Calculated properties

With r²SCAN, we obtain for an O atom (bonded to 3 In and 1 Ga; 3.37 Å from the defect) at interstitial H (charge +1; as a hydroxyl; nearest metals Ga at 2.4 Å, In at 2.7 Å, Ga at 2.8 Å, In at 2.9 Å and In at 3.1 Å) in amorphous indium gallium oxide with an atomic In:Ga ratio of 1:1 (remark: not checked against measurements; a learned potential made the glass; includes a lasting rearrangement of the glass; without the cell's charged background, about 0.2 eV higher per unit of positive charge; with the core hole its sign may differ) an initial-state O 1s binding-energy shift (relative to its element's mean in the defect-free film) of 0.83 eV and an initial-state O 1s binding-energy shift (relative to the same atom without the defect) of 0.60 eV.
With r²SCAN, we obtain for an O atom (bonded to 2 In and 1 Ga; to 2 In and 2 Ga without the defect; 3.48 Å from the defect) at interstitial H (charge +1; as a hydroxyl; nearest metals In at 2.7 Å, In at 2.7 Å, In at 2.8 Å, In at 3.2 Å and Ga at 3.4 Å) in amorphous In-Ga-Zn oxide (In:Ga:Zn = 2:1:1) (remark: not checked against measurements; a learned potential made the glass; without the cell's charged background, about 0.2 eV higher per unit of positive charge; with the core hole its sign may differ) an initial-state O 1s binding-energy shift (relative to its element's mean in the defect-free film) of 0.10 eV and an initial-state O 1s binding-energy shift (relative to the same atom without the defect) of 0.20 eV.
Calculations on an O atom (neighbours Ga at 1.92 Å (which has 4 O), Ga at 1.99 Å (4 O), In at 2.10 Å (5 O), Zn at 2.32 Å (4 O); 3.8 Å from the defect) at an O vacancy (charge +2; the missing O was bonded to 2 Ga and 1 Zn; nearest metals Zn at 1.9 Å, Ga at 2.2 Å, Zn at 2.5 Å, Zn at 2.6 Å and Ga at 2.9 Å) in amorphous In-Ga-Zn oxide (In:Ga:Zn = 1:1:2) with r²SCAN (remark: not checked against measurements; a learned potential made the glass; includes a lasting rearrangement of the glass; without the cell's charged background, about 0.2 eV higher per unit of positive charge; with the core hole its sign may differ) yield an initial-state O 1s binding-energy shift (relative to its element's mean in the defect-free film) of 1.04 eV and an initial-state O 1s binding-energy shift (relative to the same atom without the defect) of 1.35 eV.
With r²SCAN, we obtain for an O atom (bonded to 2 Ga and 1 Zn; 3.06 Å from the defect) at interstitial H (charge -1; as H on metal; nearest metals Zn at 1.7 Å, Zn at 1.7 Å, In at 2.6 Å, Ga at 3.3 Å and Zn at 3.3 Å) in am-InGaZnO4 (remark: not checked against measurements; a learned potential made the glass; usually not the lowest form at this charge; without the cell's charged background, about 0.2 eV higher per unit of positive charge; with the core hole its sign may differ) an initial-state O 1s binding-energy shift (relative to its element's mean in the defect-free film) of 0.02 eV and an initial-state O 1s binding-energy shift (relative to the same atom without the defect) of -0.02 eV.
With r²SCAN, we obtain for an O atom (bonded to 3 In; to 4 In without the defect; 3.46 Å from the defect) at interstitial H (charge -1; as a hydroxyl; nearest metals Ga at 2.6 Å, In at 2.6 Å, Ga at 2.6 Å, In at 2.7 Å and Ga at 3.1 Å) in amorphous oxide with a metal composition of In:Ga:Zn = 2:2:1 (remark: not checked against measurements; a learned potential made the glass; it may ionize in a larger cell; metals trap two of the electrons, and in HSE06 such forms are almost never as stable as charge +1; without the cell's charged background, about 0.2 eV higher per unit of positive charge; with the core hole its sign may differ) an initial-state O 1s binding-energy shift (relative to its element's mean in the defect-free film) of -0.88 eV and an initial-state O 1s binding-energy shift (relative to the same atom without the defect) of -0.83 eV.
Calculations on an O atom (of a hydroxyl; neighbours Zn at 2.14 Å (which has 5 O), In at 2.15 Å (6 O), In at 2.57 Å (6 O); H at 0.979 Å; 0.98 Å from the defect) at interstitial H (charge +1; as a hydroxyl; nearest metals Zn at 2.4 Å, In at 2.5 Å, In at 2.7 Å, Ga at 3.0 Å and In at 3.0 Å) in amorphous oxide with a metal composition of In:Ga:Zn = 3:1:2 with r²SCAN (remark: not checked against measurements; a learned potential made the glass; without the cell's charged background, about 0.2 eV higher per unit of positive charge; with the core hole its sign may differ) yield an initial-state O 1s binding-energy shift (relative to its element's mean in the defect-free film) of 0.30 eV and an initial-state O 1s binding-energy shift (relative to the same atom without the defect) of 1.01 eV.
Calculations on an O atom (neighbours In at 2.09 Å (which has 5 O), In at 2.15 Å (5 O), In at 2.31 Å (5 O), In at 2.51 Å (5 O); 2.47 Å from the defect) at an O vacancy (charge +2; the missing O was bonded to 4 In; nearest metals In at 2.2 Å, In at 2.5 Å, In at 2.6 Å, In at 2.6 Å and In at 3.7 Å) in amorphous oxide with a metal composition of In:Ga:Zn = 10:1:1 with r²SCAN (remark: not checked against measurements; a learned potential made the glass; without the cell's charged background, about 0.2 eV higher per unit of positive charge; with the core hole its sign may differ) yield an initial-state O 1s binding-energy shift (relative to its element's mean in the defect-free film) of 0.72 eV and an initial-state O 1s binding-energy shift (relative to the same atom without the defect) of 0.98 eV.
Calculations on an O atom (bonded to 1 In and 3 Zn; 3.24 Å from the defect) at an O vacancy (charge 0; the missing O was bonded to 1 In and 3 Zn; nearest metals Zn at 1.8 Å, Zn at 1.8 Å, Zn at 1.8 Å, In at 2.2 Å and Zn at 3.1 Å) in amorphous indium zinc oxide with an atomic In:Zn ratio of 1:3 with r²SCAN (remark: not checked against measurements; a learned potential made the glass; includes a lasting rearrangement of the glass; with the core hole its sign may differ) yield an initial-state O 1s binding-energy shift (relative to its element's mean in the defect-free film) of 0.20 eV and an initial-state O 1s binding-energy shift (relative to the same atom without the defect) of 0.13 eV.
With r²SCAN, we obtain for an O atom (bonded to 1 In, 1 Ga and 1 Zn; 3.56 Å from the defect) at an O vacancy holding one H (charge +1; as H on metal; the missing O was bonded to 2 Ga and 1 Zn; nearest metals Ga at 2.0 Å, Ga at 2.0 Å, Zn at 2.9 Å, Ga at 3.2 Å and Ga at 3.3 Å) in amorphous oxide with a metal composition of In:Ga:Zn = 1:3:2 (remark: not checked against measurements; a learned potential made the glass; without the cell's charged background, about 0.2 eV higher per unit of positive charge; with the core hole its sign may differ) an initial-state O 1s binding-energy shift (relative to its element's mean in the defect-free film) of -0.75 eV and an initial-state O 1s binding-energy shift (relative to the same atom without the defect) of 0.07 eV.
With r²SCAN, we obtain for an O atom (bonded to 1 In, 1 Ga and 2 Zn; 3.54 Å from the defect) at interstitial H (charge +1; as a hydroxyl; nearest metals Zn at 2.4 Å, Zn at 2.4 Å, In at 2.7 Å, In at 2.8 Å and In at 2.8 Å) in amorphous In-Ga-Zn oxide (In:Ga:Zn = 2:1:3) (remark: not checked against measurements; a learned potential made the glass; without the cell's charged background, about 0.2 eV higher per unit of positive charge; with the core hole its sign may differ) an initial-state O 1s binding-energy shift (relative to its element's mean in the defect-free film) of 0.13 eV and an initial-state O 1s binding-energy shift (relative to the same atom without the defect) of 0.22 eV.
With r²SCAN, we obtain for an O atom (bonded to 2 In and 2 Zn; 3.16 Å from the defect) at an O vacancy (charge +2; the missing O was bonded to 2 In and 1 Zn; nearest metals In at 2.1 Å, Zn at 2.2 Å, In at 2.3 Å, Zn at 2.9 Å and In at 2.9 Å) in amorphous indium zinc oxide with an atomic In:Zn ratio of 1:1 (remark: not checked against measurements; a learned potential made the glass; without the cell's charged background, about 0.2 eV higher per unit of positive charge; with the core hole its sign may differ) an initial-state O 1s binding-energy shift (relative to its element's mean in the defect-free film) of 0.56 eV and an initial-state O 1s binding-energy shift (relative to the same atom without the defect) of 0.25 eV.
Calculations on an O atom (bonded to 3 In and 1 Zn; 3.86 Å from the defect) at an O vacancy holding one H (charge -1; as H on metal; the missing O was bonded to 3 In and 1 Zn; nearest metals Zn at 1.8 Å, In at 1.8 Å, In at 2.2 Å, Zn at 2.9 Å and In at 3.2 Å) in amorphous indium zinc oxide with an atomic In:Zn ratio of 2:1 with r²SCAN (remark: not checked against measurements; a learned potential made the glass; it may ionize in a larger cell; metals trap two of the electrons, and in HSE06 such forms are almost never as stable as charge +1; without the cell's charged background, about 0.2 eV higher per unit of positive charge; with the core hole its sign may differ) yield an initial-state O 1s binding-energy shift (relative to its element's mean in the defect-free film) of 0.43 eV and an initial-state O 1s binding-energy shift (relative to the same atom without the defect) of 0.09 eV.